[r2SCAN] trigonal LiNbO3: lattice constant a = 5.132 Å, c-axis length = 13.88 Å, theoretical density = 4.651 g/cm3, mean nearest-neighbour (NN) spacing = 1.913 Å, shortest Li–neighbor distance in the first coordination shell = 2.047 Å, maximum distance from Li to its first-shell neighbors = 2.235 Å [lab value: a = 5.148, c = 13.867 Å (stoichiometric composition), density = 4.64 g/cm³ (trigonal 3m, single crystal)]
[r2SCAN] monoclinic ZnCdSn3O8 [Cm], +1% strain applied along the [010] axis: lattice constant a = 10.24 Å, lattice parameter b = 6.296 Å, c-axis length = 5.394 Å, theoretical density = 6.462 g/cm3, mean nearest-neighbour (NN) spacing = 2.050 Å, shortest Sn–neighbor distance in the first coordination shell = 2.018 Å